HSE06 on r2SCAN geometries run on amorphous In-Ga-Zn-O (In:Ga:Zn = 2:1:2), O atom (bonded to 1 In, 1 Ga and 1 Zn at 1.82 to 2.17 Å), melt-quench model no. 5, without defects (remark: such values missed their lab check; a learned potential made the glass) finished: oxygen-17 quadrupolar coupling C_Q = 5.50 MHz
LAK on r2SCAN geometries run on heavily Be-doped Si3Ge (P-4m2) with 6.25% substitution on the Ge sublattice (7.5×10²⁰ cm⁻³), chemically ordered alloy, periodic neutral impurities, r2SCAN lattice of the undoped host, spin-orbit coupling neglected (remark: not checked against measurements) finished: shift of the valence band maximum on doping, referenced to the host atomic cores = 0.196 eV, VBM spectral weight = 94 %, Be character of the VBM = 4.1 %, shift of the conduction band minimum on doping, referenced to the host atomic cores = 0.118 eV, conduction-band-edge spectral weight after doping = 94 %, projection of the CBM state onto Be = 0.6 %